zinc-blende copper(I) chloride | LDA | top Γ-point phonon frequency ν_max with the long-range dipole-dipole (LO-TO) correction 217 cm^-1 | longitudinal optical phonon frequency at the Γ point 217 cm^-1; vs observed: zone-centre LO phonon = 26 meV (bulk value)
chalcopyrite copper gallium sulfide in I4̄2d | PBE+D3 | top Γ-point phonon frequency ν_max with the long-range dipole-dipole (LO-TO) correction 384 cm^-1
rock-salt rubidium chloride in Fm3̄m | revPBE+D3 | top Γ-point phonon frequency ν_max with the long-range dipole-dipole (LO-TO) correction 167 cm^-1 | longitudinal optical phonon frequency at the Γ point 167 cm^-1; vs observed: zone-centre LO phonon = 176 cm⁻¹ (NaCl structure, 300 K, inelastic neutron scattering)
orthorhombic potassium thioantimonate | r2SCAN | top Γ-point phonon frequency ν_max with the long-range dipole-dipole (LO-TO) correction 389 cm^-1
tetragonal barium tungstate | r2SCAN | top Γ-point phonon frequency ν_max with the long-range dipole-dipole (LO-TO) correction 938 cm^-1
B1 chromium nitride | vdW-DF2 (remark: the same as without the splitting, since it is a metal in vdW-DF2) | top Γ-point phonon frequency ν_max with the long-range dipole-dipole (LO-TO) correction 495 cm^-1
zinc-blende GaP in F-43m | B3LYP | top Γ-point phonon frequency ν_max with the long-range dipole-dipole (LO-TO) correction 390 cm^-1 | longitudinal optical phonon frequency at the Γ point 390 cm^-1; vs observed: zone-centre LO phonon = 12.06 THz (zinc blende, 298 K, Raman)
fluorite-type lead fluoride | BLYP | top Γ-point phonon frequency ν_max with the long-range dipole-dipole (LO-TO) correction 303 cm^-1 | longitudinal optical phonon frequency at the Γ point 303 cm^-1; vs observed: zone-centre LO phonon = 340 cm⁻¹ (fluorite, 100 K)
bismuth telluroiodide in P3m1 | BLYP (remark: it relaxed far from the starting structure) | top Γ-point phonon frequency ν_max with the long-range dipole-dipole (LO-TO) correction 136 cm^-1
rock-salt magnesium sulfide | PBEsol | top Γ-point phonon frequency ν_max with the long-range dipole-dipole (LO-TO) correction 397 cm^-1 | longitudinal optical phonon frequency at the Γ point 397 cm^-1; vs observed: zone-centre LO phonon = 430 cm⁻¹ (NaCl type)
sodium trititanate in P2₁/m | PBE+D3 | top Γ-point phonon frequency ν_max with the long-range dipole-dipole (LO-TO) correction 935 cm^-1
cubic cadmium fluoride | PBE | top Γ-point phonon frequency ν_max with the long-range dipole-dipole (LO-TO) correction 358 cm^-1 | longitudinal optical phonon frequency at the Γ point 358 cm^-1; vs observed: zone-centre LO phonon = 381 cm⁻¹ (fluorite, far-IR reflectance)
sylvanite (AuAgTe₄) | revPBE+D3 (remark: the same as without the splitting, since it is a metal in revPBE+D3) | top Γ-point phonon frequency ν_max with the long-range dipole-dipole (LO-TO) correction 172 cm^-1
rock-salt europium sulfide | B3LYP | top Γ-point phonon frequency ν_max with the long-range dipole-dipole (LO-TO) correction 253 cm^-1 | longitudinal optical phonon frequency at the Γ point 253 cm^-1; vs observed: zone-centre LO phonon = 278 cm⁻¹ (cubic, 2 K, IR measurement)
lime (calcium oxide) | PBEsol | top Γ-point phonon frequency ν_max with the long-range dipole-dipole (LO-TO) correction 551 cm^-1 | longitudinal optical phonon frequency at the Γ point 551 cm^-1; vs observed: zone-centre LO phonon = 587 cm⁻¹ (NaCl type, infrared reflection analysis)
413 MAX phase Ti₄AlN₃ | PBEsol (remark: the same as without the splitting, since it is a metal in PBEsol) | top Γ-point phonon frequency ν_max with the long-range dipole-dipole (LO-TO) correction 621 cm^-1